First-principles data

DFT (r2SCAN) run on Au₆Zn (space group R-3m) finished: interband ε2 (3 eV) = 5.9, interband ε2 (5 eV) = 4.6
DFT (r2SCAN) run on VFeCo₂ (space group P4/mmm) finished: resistivity times mean free path along worst axis = 12.5 ×10⁻¹⁶ Ω m², spin polarisation of current = -61 %
DFT (r2SCAN) run on TiTe (space group P6₃/mmc) finished: elastic constant (C11) = 89.1 GPa, elastic constant (C12) = 21.8 GPa, elastic constant (C13) = 50.7 GPa, elastic constant (C33) = 140 GPa, elastic constant (C44) = 73.6 GPa
DFT (r2SCAN) run on Mn₁₃Fe₃ (space group Amm2) finished: net moment = 0.60 μB per atom
DFT (r2SCAN) run on Co₃RuS₈ (space group R-3) finished: mean Bader charge (Co) = 0.74 e, mean Bader charge (Ru) = 0.68 e, mean Bader charge (S) = -0.36 e
r2SCAN+U run on Fr₃CrF₆ (space group Fm-3m) finished: mean Bader basin volume (Fr) = 39.0 Å³, mean Bader basin volume (Cr) = 7.5 Å³, mean Bader basin volume (F) = 15.9 Å³
DFT (r2SCAN) run on BiAu₃O₆ (space group C2/m) finished: mean electron mass = 0.90 electron masses
DFT (r2SCAN) run on AuSn₂ (space group I4/mcm) finished: nearest neighbours (Au–Sn) = 2.97 Å
DFT (r2SCAN) run on Sc₄NiPt₂Zn (space group R-3m) finished: wavelength (dip in reflectance) = 430 nm, reflectance (dip in reflectance) = 27 %
DFT (r2SCAN) run on LiCaHg (space group Cmcm) finished: nearest neighbours (Li–Hg) = 2.88 Å, nearest neighbours (Ca–Hg) = 3.21 Å
DFT (r2SCAN) run on Sr₂MnPt₃Ga₄ (space group P-4m2) finished: resistivity times mean free path along worst axis = 40.6 ×10⁻¹⁶ Ω m²
DFT (r2SCAN) run on ScMnRuAl (space group F-43m), Mössbauer signal from 99Ru nuclei finished: isomer shift against Ru metal (Ru) = -0.29 mm/s, quadrupole coupling (Ru) = 0.08 mm/s, field gradient Vzz (Ru) = 1.09 ×10²¹ V/m², field gradient's asymmetry (Ru) = 0.00
DFT (r2SCAN) run on La₂Ir₂In (space group C2/c) finished: interband ε2 (3 eV) = 16, interband ε2 (5 eV) = 7.8
r2SCAN+rVV10 run on K2NaMgBr5 (space group Cmc21) finished: volume = 29.7 Å³ per atom
DFT (r2SCAN) run on Sc₆AsP₂Te₃ (space group C2/m) finished: colour CIELAB (L*) = 64, colour CIELAB (a*) = 2, colour CIELAB (b*) = 0.00, colour CIELAB (C*) = 2
DFT (r2SCAN) run on Zr₄NiGa₃ (space group Pmm2) finished: resistivity times mean free path along worst axis = 34.1 ×10⁻¹⁶ Ω m²
r2SCAN+rVV10 run on ZnInGaTe₂Se₂ (space group P1) finished: electron density of states mass = 0.16 m_e, effective density of conduction states at 300 K = 1.6e+18 per cm³, distance to the next conduction band = 0.88 eV, hole mass = 0.61 m_e, hole density of states mass = 1.8 m_e, effective density of valence states at 300 K = 6.3e+19 per cm³
DFT (r2SCAN) run on NaYSi2O6 (space group P21/c) finished: volume = 13.3 Å³ per atom
DFT (r2SCAN) run on MgZrCuZn (space group F-43m) finished: interband ε2 (0.5 eV) = 3.3, interband ε2 (0.75 eV) = 11, interband ε2 (1 eV) = 22, interband ε2 (1.25 eV) = 30, interband ε2 (1.5 eV) = 24, interband ε2 (2 eV) = 15
r2SCAN + spin-orbit coupling run on Sc₆Fe₂Ge (space group Immm) finished: spin magnetisation = 0.11 T
DFT (r2SCAN) run on Ba₆Zn₂In (space group Immm) finished: density = 4.41 g/cm³
DFT (r2SCAN) run on La₂PtZn₃Al₄ (space group P-4m2) finished: interband ε2 (3 eV) = 12, interband ε2 (5 eV) = 8.2
DFT (r2SCAN) run on MgPd₆Au₅ (space group Immm) finished: plasma frequency = 5.00 eV, rms Fermi velocity = 5.91 ×10⁵ m/s, resistivity times mean free path = 13.6 ×10⁻¹⁶ Ω m², lowest plasma frequency = 4.76 eV, highest plasma frequency = 5.36 eV, resistivity times mean free path along best axis = 12.6 ×10⁻¹⁶ Ω m²
DFT (r2SCAN) run on La₃Ge₂Si₄ (space group C2/m) finished: permittivity at 633 nm (ε1) = -9.4, permittivity at 633 nm (ε2) = 17